Calculated properties

When Cu2CaGeTe4 in I-42m (-2.4% biaxial strain in the (100) plane, other dimensions held) is calculated with GGA-PBEsol, the lowest q = 0 optical phonon frequency ν_opt (minus sign if imaginary) is -29.57 cm⁻¹. When Li2H6S3O in Cm is calculated with DFT-LDA, the calculated bandgap is 3.31 eV. We ran GGA-PBEsol on B3 C1 Nb2 Zr2 in Cmmm, no. 65 and found that its formation energy per atom is -0.64 eV atom⁻¹. We ran GGA-PBEsol on As1 Cu1 Se1 in P-3m1, no. 164 and found that its mean density of states in a window of roughly ±0.2 eV centred on EF is 0.302 states/eV per atom. When Au1 Ga1 Te2 in I-42d, no. 122 is calculated with r²SCAN, the lowest q = 0 optical phonon frequency ν_opt (minus sign if imaginary) is 19.66 cm⁻¹. We ran r²SCAN on In6P4SbAs in Cm (+1.5% biaxial strain in the (010) plane) and found that its volume per atom is 28.2 Å3/atom. We ran HSE on O3-LiCrO2 and found that its net magnetization is 0.75 μB/atom. We ran r²SCAN on Au1 Cs1 Mn1 Te2 in Cmme, no. 67 (fixed CsAuHgTe2 cell) and found that its net magnetization is 1.00 μB/atom. We ran GGA-PBEsol on Mg2 Nb1 Pd3 in P4/mmm, no. 123 ((100) in-plane biaxial strain of +2%) and found that its lowest q = 0 optical phonon frequency ν_opt (minus sign if imaginary) is 77.13 cm⁻¹. When Br1 Cl1 F2 K2 in I4mm, no. 107 is calculated with DFT-LDA, the volume per atom is 20.2 Å3/atom. We ran r2SCAN+D4 on B4 Ga3 P7 in I-4m2, no. 119 ((100) in-plane biaxial strain of -1%) and found that its volume per atom is 14.6 Å3/atom. We ran PBEsol+D3 on chalcopyrite ZnSiAs2 (under 0.5 GPa) and found that its volume per atom is 20.8 Å3/atom. We ran HSE on Ag1 Cu1 In1 Se4 Tl1 in I-4, no. 82 and found that its volume per atom is 26.9 Å3/atom. When YV2Sn2 in I4/mmm (on the lattice of YV2Ge2) is calculated with r²SCAN, the mean nearest-neighbour (NN) spacing is 2.620 angstrom and the average distance from the Sn site to its 5 nearest neighbors is 2.524 angstrom. When Ba1 Ca1 Ge2 Rh2 in P4mm, no. 99 is calculated with GGA-PBEsol, the B0 is 38 GPa. When As4 In2 Mg1 Sn1 in I-42m, no. 121 (under 1 GPa) is calculated with r²SCAN, the volume per atom is 27.6 Å3/atom. When tetragonal YSi2 (-1.5% strain applied along the [100] axis) is calculated with r²SCAN, the lattice parameter c is 14.69 angstrom, the mass per unit volume is 4.191 g/cc, the mean nearest-neighbour (NN) spacing is 2.579 angstrom, the smallest first-neighbour distance of silicon is 2.344 angstrom, the longest Si bond length in the first coordination shell is 2.408 angstrom and the average lateral strain is 0.703 %. When unstrained YSi2 (alpha-ThSi2 type, I41/amd) is measured, a = 4.04, c = 13.42 Å. When unstrained YSi2 (tetragonal, I41/amd) is measured, the density is 4.39 g/cm³ (theoretical density). When Zr4SnC2Sb in P-6m2 is calculated with MACE-MPA-0 (machine-learned potential) (remark: without LO-TO splitting), the top zone-centre optical mode is 460 cm⁻¹. We ran HSE on Na2 O2 Pd1 in Cmc21, no. 36 and found that its volume per atom is 13.0 Å3/atom. When Al2 Ca3 Ga1 O14 Si2 Ta1 in C2, no. 5 is calculated with HSE, the average nearest-neighbor distance around Ga (CN = 4) is 1.843 angstrom and the average nearest-neighbor distance around Al (CN = 4) is 1.770 angstrom. When Ba1 K1 P1 in F-43m, no. 216 is calculated with GGA-PBEsol (remark: doubtful), the static dielectric constant κ is 10.7. We ran RS-DDH on Cl2 F2 In1 Na1 in P4/mmm, no. 123 and found that its calculated direct band gap is 6.701 eV and its median of the optical transition energies is 13.22 eV. We ran r2SCAN+SOC on SrCa2Sb2 in P-3m1 and found that its formation energy per atom is -1.26 eV atom⁻¹. When ordered Cd0.875Zn0.125Se in P3m1, no. 156 is calculated with Stillinger-Weber (force field), the lowest q = 0 optical phonon frequency ν_opt (minus sign if imaginary) is 24.69 cm⁻¹.